DFT results

second transition state in the aqueous cleavage of the Si-O bond of SiF3-OHf(OH)3 (a cluster model of a silicate of Hf) by water (helped by H3PO4), 3 further explicit waters, etchant at 1 mol/L, associative path; at this point: H transfer by ωB97M-V/SMD//B3LYP-D4 → Si-O Wiberg bond order (bond to the leaving group) 0.67, intrinsic atomic orbital charge on the central Si 1.99 e, intrinsic atomic orbital charge on the leaving O -0.92 e
reaction ZrCpCl3(g) + 2 [AlCl3]2(g) + 13/2 H2(g) → ZrAl3(s) + AlCl3(g) + CpH(g) + 12 HCl(g) by optB88-vdW//rev-vdW-DF2 (remark: this method missed its lab check, putting depositions too far uphill) → electronic reaction energy 16.30 eV, reaction free energy with each gas at 1 bar (200 °C) 13.05 eV, reaction free energy with each gas at 1 bar (300 °C) 12.38 eV, reaction free energy with each gas at 1 bar (400 °C) 11.73 eV
SiO$_2$ (amorphous, OH coverage 4.1 nm⁻²), reaction (O)2BCl* + H2O → (O)2B(OH)* + HCl (co-reactant's ligand exchange; following O-H* + BCl3 → O-BCl2* + HCl and then O-H* + O-BCl2* → (O)2BCl* + HCl; the grafted B is bonded to two O of the surface), cell area 1.45 nm² by rev-vdW-DF2//r²SCAN+rVV10 (remark: not checked against measurements; one patch of a glass that a learned potential made) → adsorption energy before reaction (negative if bound) -0.43 eV, reaction energy (from the separated reactants to the separated products) -0.40 eV, reaction energy (from the separated reactants to the separated products, at the best site found) -0.72 eV, reaction energy (from the separated reactants to the adsorbed products, before desorption) -0.69 eV, desorption energy of the gaseous product 0.30 eV
an extra Ag atom in porous organosilicate glass (SiCOH) with two methyl groups to three Si, charge +1, Fermi level at mid-gap, mean over cells' lowest sites by HSE06 on r²SCAN geometries (remark: not checked against measurements; the glass is a bond-switching model) → solution energy (against a free Ag atom) -0.66 eV
anatase TiO$_2$:In,P (1 In and 1 P at Ti sites, 16-formula-unit cell), lowest-energy config. found, stress = 0, SG Pm, ideal anatase axes a ≤ b by PBEsol on r²SCAN+rVV10 geometries (remark: this method missed its lab check) → optical permittivity along a 6.54, optical permittivity along b 6.05, optical permittivity along c 5.66
α-Al2O3 in R-3c, C on O's site next to Ga on Al's site, charge +1, spin 1/2, about C1 symmetry, nucleus: Ga with 5 O at 1.89 to 2.11 Å and 1 C at 2.01 Å, part of the defect, 2.01 Å from the atom with the most spin by r²SCAN on HSE06 geometries (remark: this charge is never the stable one; the isotropic part lacks core polarization; in a test radical the isotropic part was over 25% off the all-electron value) → isotropic ⁶⁹Ga hyperfine coupling a 134 MHz, axial ⁶⁹Ga hyperfine coupling b (A∥ = a + 2b) 16.2 MHz
rutile titanium dioxide in P4$_2$/mnm, Cr on the Ti site, charge +1, spin 1/2, about C1 symmetry, nucleus: Cr with 6 O at 1.62 to 2.25 Å, part of the defect and with the most spin by PBEsol on HSE06 geometries (remark: not checked against measurements) → quadrupole coupling eQVzz/h of ⁵³Cr -33.1 MHz
amorphous In-Ga-Zn oxide (In:Ga:Zn = 1:4:1), O atom (bonded to 2 In and 1 Ga; 3.95 Å from the defect) at an O vacancy with one H 2.5 Å away (charge +1; as H on metal; the missing O was bonded to 3 Ga; the metals nearest to the vacant site are Ga at 1.8 Å, Ga at 2.2 Å, Ga at 2.3 Å, Zn at 2.8 Å and Ga at 3.1 Å) by r2SCAN meta-GGA (remark: such values missed their lab check; a learned potential made the glass) → quadrupole coupling C_Q of ¹⁷O 5.38 MHz, field-gradient asymmetry η 0.36
H/Ge(110) at a coverage of one H on every top-layer Ge atom, etch step (*Ge)(*GeH)2GeBr + HBr(g) → (*GeH)2GeBr2 + *GeH (HBr breaking the Ge-Ge back bond), cell area 1.36 nm² by r²SCAN+rVV10 → change in the cell's outward dipole (at the transition state, from the surface before the step) -0.02 e Å, Hirshfeld charge of the reacting Br atom (at the transition state) 0.12 e, Hirshfeld charge of the reacting H atom (at the transition state) 0.05 e, change in the cell's outward dipole (with the products adsorbed, from the surface before the step) -0.20 e Å
aluminum nitride, complex formed by Y on the Al site and Zn on the Al site, lowest formation energy configuration for each q by DD-r²SCAN (remark: not checked against measurements) → lowest principal value of the elastic dipole (positive if it expands the crystal) (charge 0) 14.8 eV, middle principal value of the elastic dipole (positive if it expands the crystal) (charge 0) 24.7 eV, highest principal value of the elastic dipole (positive if it expands the crystal) (charge 0) 26.0 eV
the reaction Ir(MeCp)(chd)* + O* → Ir(cyclo[CH2CHCHCHCHCH])(MeCp)* + OH* on Ir(100), chd: 1,3-cyclohexadiene by harmonic transition-state theory on r²SCAN+rVV10//rev-vdW-DF2 (remark: the same calculation in rev-vdW-DF2 missed its lab check on barriers; a bond is so stretched that an adsorbate may be little more than its pieces; an adsorbate's ring lies on the surface, and has nearly left its metal; DFT didn't follow the whole path) → log10 of the backward rate constant in s⁻¹ (300 °C, per site at unit coverages) -4.5
elementary step H$_2$O(ads) + O(ads) → 2 OH(ads) on Mo(110) precovered with 8.0 O atoms/nm², supercell area of 1.12 nm² by RPBE//rev-vdW-DF2 (remark: the layer rearranges into a higher form than its reference, and a lower one may exist) → activation barrier from the separately adsorbed reactants 0.65 eV, reverse activation barrier from the separately adsorbed products 0.70 eV, energy of the transition state less that on the clean surface, both relative to the gas 0.77 eV